DFT results

Task: estimate the ωB97M-V//ωB97X-D3(BJ) result for the gas-phase dissociative electron attachment e⁻ + AcOtBu → (CH3)3COCO⁻ + CH3 (parent molecule: tert-butyl acetate) (remark: not checked against measurements).
Answer: 0 K thermochemical limit for the reaction 2.65 eV

Task: estimate the r2SCAN + T-matrix and Boltzmann transport result for a Sn_Ga center in ZnInGaO4 (R3m, No. 160) (ordered structure, charge state +1, phonon-carrier scattering neglected, directionally averaged) (remark: this method missed its lab check on dopants that give free carriers; the defect's scattering is probably a little low; the real, disordered material conducts heat much less well).
Answer: n_defect for a 10% reduction in κL at room temperature 1.7e+20 cm^-3